Simulation summary

formula  system  functional  remark  d_min(C_ads···F_surf), nonbonded [Å]  largest adsorption-induced change in C-F bond length [Å]
CF2 adsorbed on fluorinated rutile GeO2(110), with 5.6 terminal F and 5.6 bridging F per nm²  coverage 0.93 per nm², intact  r2SCAN+rVV10  at best metastable, as a reacted form is lower in r2SCAN+rVV10  2.75  -0.009